Calculated properties

crystal & space group & theory & E$_{mix}$ (ref. Al$_2$PAs and Al$_2$PSb, both Pm) [meV/atom] \\
\hline
monoclinic Al$_6$P$_3$Sb$_2$As & Pm & DFT-PBE & 14.68 \\